DFT results

Within HSE06, TaLiNF3 [P1] is found to have a theoretical band gap of 4.55 eV. NbInK2S4 [I-42m] (start: r²SCAN) was studied in GW (G0W0 from r2SCAN), where its theoretical band gap equals 2.66 eV. Within HSE06, SrHfAs2 [R-3m] is found to have a theoretical band gap of 0.00 eV. cotunnite-type SrH2 was studied in HSE06, where its theoretical band gap equals 4.12 eV.